diamond cubic Si (Fd-3m, no. 227), B_Si–Co_i pair, charge 0, spin 1, about C3v symmetry, nucleus: Si with 4 Si at 2.35 to 2.37 Å, 4.63 Å from the atom with the most spin, mean of 3 alike
functional: hybrid DFT (HSE06)
remark: the isotropic part lacks core polarization
isotropic part of the ²⁹Si hyperfine tensor: -5.18 MHz
anisotropic ²⁹Si hyperfine constant b (A∥ = a + 2b): -0.67 MHz